With r²SCAN, we obtain for orthorhombic PdAg5Zn6 intermetallic [Immm, No. 71] an Im ε_inter at ħω = 0.5 eV of 46, an Im ε_inter at ħω = 0.75 eV of 14, an Im ε_inter at ħω = 1 eV of 5.4, an Im ε_inter at ħω = 1.25 eV of 2.8, an Im ε_inter at ħω = 1.5 eV of 1.8 and an Im ε_inter at ħω = 2 eV of 1.1.

Calculations on hexagonal TmMg2 intermetallic [P63/mmc, No. 194] with r²SCAN yield an Im ε_inter at ħω = 0.5 eV of 126, an Im ε_inter at ħω = 0.75 eV of 61, an Im ε_inter at ħω = 1 eV of 33, an Im ε_inter at ħω = 1.25 eV of 16, an Im ε_inter at ħω = 1.5 eV of 9.2 and an Im ε_inter at ħω = 2 eV of 8.7.

With r²SCAN, we obtain for orthorhombic ScAl2 intermetallic [Cmmm, No. 65] an Im ε_inter at ħω = 3 eV of 15 and an Im ε_inter at ħω = 5 eV of 11.

With r²SCAN, we obtain for CePd6Bi [P4/mmm] an Im ε_inter at ħω = 3 eV of 19 and an Im ε_inter at ħω = 5 eV of 9.1.